Simulation summary

r2SCAN+rVV10 run on SiH₄ adsorbed on the clean m-HfO₂(001) surface, coverage 0.95 per nm², reacted: split into SiH3 (on Hf and O) and H (on Hf), 1 Si-H bond opened (remark: not checked against measurements; the surface is metastable, as it has a lower form; other products may be lower) finished: reactive adsorption energy from the gas (negative if exothermic) = -1.99 eV
HSE06-D3//r2SCAN+rVV10 run on SiCl₄ adsorbed on the hydroxylated bixbyite Y₂O₃ (111) surface (3.1 bridging OH nm⁻²), coverage 0.52 per nm², reacted: split into SiCl3 (on O and Y) and Cl (on Y), 1 Si-Cl bond opened (remark: not checked against measurements; other products may be lower) finished: reactive adsorption energy from the gas (negative if exothermic) = -4.49 eV
ωB97M-V//r2SCAN+rVV10 run on GaMe3 adsorbed on bare Si(100), with buckled dimers (p(2×2)), coverage 0.85 per nm², reacted: split into GaC2H6 (on Si) and CH3 (on Si), 1 Ga-C bond opened (remark: the same calculation in r2SCAN+rVV10 missed its lab check; other products may be lower) finished: reactive adsorption energy from the gas (negative if exothermic) = -2.98 eV
vdW-DF2 run on ClF3 adsorbed on bare RuAl(110), coverage 1.00 per nm², reacted: split into Cl (on Al and Ru), F (on Al and Ru) and 2 × F (on Al), 3 Cl-F bonds opened (remark: the same calculation in r2SCAN+rVV10 missed its lab check) finished: reactive adsorption energy from the gas (negative if exothermic) = -11.23 eV